HSE06 gives anti-K2NiF4-type Ca4As2O a computed Eg of 1.9 eV. GGA-PBEsol predicts that NaNbO2 (space group P-6m2) has a hole effective mass (harmonic mean over directions) of 0.683 mₑ. r²SCAN+D3(BJ) gives MoSe2 (space group P2_1/m) a V/N of 21 A^3/atom. r²SCAN-L gives ordered In1.5Al0.5NP (space group Cm) a density of states within about 0.2 eV of the Fermi energy of 0.070 states/eV per atom. r²SCAN+D3(BJ) gives NOF (space group P212121) (remark: doubtful: it relaxed to a cell whose proportions differ from the given one's by over 8%) a Voigt–Reuss–Hill shear modulus of 5.10 GPa, an E_Hill of 12.78 GPa and an isotropic Poisson ratio (VRH) of 0.254. LDA gives TiTe2 (space group P6_3mc) (lattice fixed to that of ZrTe2) (remark: doubtful: the average over energy may be far from the value at the Fermi level itself, and can even change the other way) a density of states within about 0.2 eV of the Fermi energy of 0.650 states/eV per atom. r²SCAN-L gives C5H5ClIN (space group P21/m) (-2.25% uniaxial strain along [001]) a computed min. direct gap of 2.130 eV. PET-MAD-S 1.6 (machine-learned potential) gives SrAuAl2Ge (space group I4mm) (at 1 gigapascals) a V/N of 21 A^3/atom. LDA gives rutile TaO2 (space group P4_2/mnm) (ε_biax = -2.4% in the (110) plane) a density of states within about 0.2 eV of the Fermi energy of 0.352 states/eV per atom. r²SCAN predicts that TiCoGe (space group Pnma) has a ΔEf of -0.6 eV per atom. GGA-PBEsol gives KPrS2 (space group R-3m) (+1.6% biaxial strain in the (0001) plane, other dimensions held) (remark: doubtful: the cells may be in different spin or electronic states, so their differences needn't come from the stated change) a density of states within about 0.2 eV of the Fermi energy of 2.137 states/eV per atom, a mean Fermi speed of 0.406 10⁵ m/s, a total energy per atom referenced to zero strain of 4.431 meV per atom and a ⟨σ∥⟩ (tension positive) of 1.686 GPa. RPA@r²SCAN gives InSbSe3 (space group P3m1) a ΔEf of -0.4 eV per atom. GGA-PBEsol predicts that Y3PdNiCuSi3 (space group P-6) (ε_biax = +1.2% in the (0001) plane) has a V/N of 17 A^3/atom. PET-OMAD-S (machine-learned potential) gives BaPd2 (space group P6/mmm) (remark: without LO-TO splitting) a highest Γ-point phonon frequency of 202 cm-1. EAM (force field) predicts that Ta2Al3Ti2 (space group R-3m) has a Voigt–Reuss–Hill shear modulus of 28.11 GPa, an E_Hill of 77.67 GPa, a C11 of 161.9 GPa, a C12 of 86.54 GPa, a C13 of 73.90 GPa and a C33 of 193.1 GPa. r²SCAN predicts that PdNiAu6 (space group I4/mmm) (remark: doubtful: it includes the strain energy of another functional's geometry) has a ΔEf of 0.0 eV per atom. PET-OMAD-S (machine-learned potential) gives Sc5PdSn4 (space group P4/mmm) a ΔEf of -0.7 eV per atom. GGA-PBEsol gives SnReF6 (space group R-3) (lattice fixed to that of PbReF6) a max. atomic spin moment ms of 2.340 μ_B. r²SCAN predicts that Pd5NiGe4 (space group Pm) has a min. Pd–1NN distance of 2.454 Å and a maximum first-shell bond length around palladium of 3.237 Å. MACE-MPA-0 (machine-learned potential) predicts that Ni7Zn (space group Fm-3m) has a V/N of 11 A^3/atom. PET-OMat-S (machine-learned potential) predicts that Pb2HgSeTe2 (space group I4/mmm) has a Voigt–Reuss–Hill shear modulus of 16.98 GPa, an E_Hill of 43.37 GPa, a C11 of 44.15 GPa, a C12 of 27.81 GPa, a C13 of 15.24 GPa and a C33 of 93.70 GPa. GGA-PBEsol gives BeMg3S4 (space group I-42m) (lattice fixed to that of BeCd3S4) a bulk modulus B of 51 GPa. r²SCAN predicts that LaCrO4 (space group C2/c) has a mean distance between the chromium site and the 4 closest atoms of 1.717 Å. LDA predicts that CdSe (space group P6_3/mmc) has a Voigt–Reuss–Hill shear modulus of 15.82 GPa, an E_Hill of 43.76 GPa and an isotropic Poisson ratio (VRH) of 0.383. In the lab, CdSe (P63mc) shows a shear modulus of 15 GPa (polycrystal, 298 K), a Young's modulus of 50 GPa and a Poisson's ratio of 0.37.